Simulation summary

VHfO₄ (P4/nmm, No. 129) by HSE06 hybrid DFT → magnetic moment 0.17 μ_B/atom
MoV₂TaO₆ (R3, No. 146), +0.8% biaxial strain in the (0001) plane by DFT (PBEsol) (remark: doubtful) → D(E) averaged from about 0.2 eV below to about 0.2 eV above EF 0.402 states/eV per atom, spin polarization ratio near the Fermi energy 72.25 %, strain energy 1.153 meV/atom, average in-plane stress (tensile positive) 2.135 GPa